DFT results

Within r²SCAN, the strontium zinc oxide SrZn₇O₈ (P3m1, trigonal) (on the lattice of CaZn7O8) is found to have a mean NN distance of 1.974 Å and an average nearest-neighbor distance at the 4-coordinate Sr site of 2.303 Å.
TiSb3P (Pm) (+3% uniaxial strain along [010], other dimensions held) was studied in r²SCAN, where its mean NN distance equals 2.677 Å, its shortest bond length from P to its first coordination sphere equals 2.455 Å and its longest P–neighbour distance in the first coordination sphere equals 2.833 Å.
Within r²SCAN, ZrCo₆Ge₄Si₂ (P6̄m2, hexagonal) (+3% biaxial strain in the (0001) plane, other dimensions held) is found to have a mean NN distance of 2.422 Å, a shortest bond length from Zr to its first coordination sphere of 2.585 Å and a longest Zr–neighbour distance in the first coordination sphere of 3.190 Å.
the gold nickel vanadium sulfide AuNi₂VS₄ (P4̄2m, tetragonal) (on the lattice of AgNi2VS4) was studied in r²SCAN, where its mean NN distance equals 2.256 Å and its average nearest-neighbor distance at the 4-coordinate Au site equals 2.527 Å.
Hf2Al2C3 (C2/m) (on the lattice of Hf2V2C3) was studied in r²SCAN, where its mean NN distance equals 2.073 Å and its average nearest-neighbor distance at the 4-coordinate Al site equals 2.043 Å.
Within GGA-PBEsol, intermetallic Mn₂Fe₂Pt₃ (Cm, monoclinic) (on the lattice of Mn2Fe2Co3) is found to have a mean NN distance of 2.315 Å and an average nearest-neighbor distance at the 14-coordinate Pt site of 2.671 Å.
intermetallic SrIrNi (Imma, orthorhombic) (+1.6% uniaxial strain along [100], other dimensions held) was studied in r²SCAN, where its mean NN distance equals 2.824 Å, its shortest bond length from Ni to its first coordination sphere equals 2.678 Å and its longest Ni–neighbour distance in the first coordination sphere equals 2.686 Å.
monoclinic SrBiO₃ (+1.5% shear strain between [100] and [010]) was studied in HSE, where its mean NN distance equals 2.210 Å, its shortest bond length from Bi to its first coordination sphere equals 2.098 Å and its longest Bi–neighbour distance in the first coordination sphere equals 2.347 Å.
Within r²SCAN, dimolybdenum carbide (Mo₂C) (Pnma, orthorhombic) (on the lattice of Nb2C) is found to have a mean NN distance of 2.150 Å and an average nearest-neighbor distance at the 3-coordinate Mo site of 2.176 Å.
Within r²SCAN, intermetallic Co₈Pt (I4/mmm, tetragonal) (on the lattice of Co8Ni) is found to have a mean NN distance of 2.405 Å and an average nearest-neighbor distance at the 12-coordinate Pt site of 2.529 Å.
intermetallic FeCo₄Sn₅ (P4/mmm, tetragonal) (on the lattice of FeCo4Ga5) was studied in r²SCAN, where its mean NN distance equals 2.488 Å and its average nearest-neighbor distance at the 8-coordinate Sn site equals 2.490 Å.
ordered Si₁.₅Ge₀.₅C (Cmc2₁, orthorhombic) (+1% uniaxial strain along [100], other dimensions held) was studied in HSE, where its mean NN distance equals 1.990 Å, its shortest bond length from C to its first coordination sphere equals 1.918 Å and its longest C–neighbour distance in the first coordination sphere equals 1.947 Å.
cyclohexasulfur (sulfur) (-2.25% biaxial strain in the (11-20) plane, other dimensions held) was studied in HSE06+D3, where its mean NN distance equals 2.043 Å, its shortest bond length from S to its first coordination sphere equals 2.043 Å and its longest S–neighbour distance in the first coordination sphere equals 2.044 Å.
Pd2Pt2Al (I4/mmm) (+3% uniaxial strain along [100], other dimensions held) was studied in r²SCAN, where its mean NN distance equals 2.664 Å, its shortest bond length from Pd to its first coordination sphere equals 2.576 Å and its longest Pd–neighbour distance in the first coordination sphere equals 2.917 Å.
Within GGA-PBEsol, intermetallic Co₂AgCu (R3̄m, rhombohedral) (spins 90° spiral) is found to have a mean NN distance of 2.520 Å.
the lutetium gold silicide LuAuSi (P6̄m2, hexagonal) (+2.25% uniaxial strain along [0001], other dimensions held) was studied in r²SCAN, where its mean NN distance equals 2.660 Å, its shortest bond length from Lu to its first coordination sphere equals 2.942 Å and its longest Lu–neighbour distance in the first coordination sphere equals 3.683 Å.
La₄AsPTe₂ (Pmm2, orthorhombic) (-3% biaxial strain in the (001) plane, other dimensions held) was studied in r²SCAN, where its mean NN distance equals 2.980 Å, its shortest bond length from As to its first coordination sphere equals 2.954 Å and its longest As–neighbour distance in the first coordination sphere equals 3.070 Å.
Within r²SCAN, intermetallic MnRu₄Pb₃ (I4/mmm, tetragonal) (+1.6% biaxial strain in the (001) plane, other dimensions held) is found to have a mean NN distance of 2.802 Å, a shortest bond length from Mn to its first coordination sphere of 2.817 Å and a longest Mn–neighbour distance in the first coordination sphere of 2.817 Å.
intermetallic CrNi₂Al₃ (P4/mmm, tetragonal) (+2% biaxial strain in the (001) plane, other dimensions held) was studied in r²SCAN (remark: not the ground state), where its mean NN distance equals 2.543 Å, its shortest bond length from Cr to its first coordination sphere equals 2.663 Å and its longest Cr–neighbour distance in the first coordination sphere equals 3.076 Å.
Within HSE, Cs2Cu2Cd2Se3S (Cm) (+2.25% uniaxial strain along [100], other dimensions held) is found to have a mean NN distance of 2.598 Å, a shortest bond length from Cd to its first coordination sphere of 2.592 Å and a longest Cd–neighbour distance in the first coordination sphere of 2.709 Å.
Within GGA-PBEsol, A-site-ordered spinel CuInCr₄Se₈ (spins up-up-down-down) is found to have a mean NN distance of 2.483 Å.
ordered In₀.₇₅Al₀.₂₅Sb (P2/m, monoclinic) (+1.2% shear strain between [100] and [010]) was studied in GGA-PBEsol, where its mean NN distance equals 2.913 Å, its shortest bond length from Al to its first coordination sphere equals 2.849 Å and its longest Al–neighbour distance in the first coordination sphere equals 2.879 Å.
Mo₄SSe₃Te₄ (Cm, monoclinic) (+2.4% shear strain between [010] and [100]) was studied in r2SCAN+rVV10, where its mean NN distance equals 2.564 Å, its shortest bond length from Te to its first coordination sphere equals 2.702 Å and its longest Te–neighbour distance in the first coordination sphere equals 2.735 Å.
the rhenium iron germanide ReFeGe (P6₃/mmc, hexagonal) (on the lattice of MnFeGe) was studied in r²SCAN, where its mean NN distance equals 2.489 Å and its average nearest-neighbor distance at the 14-coordinate Re site equals 2.735 Å.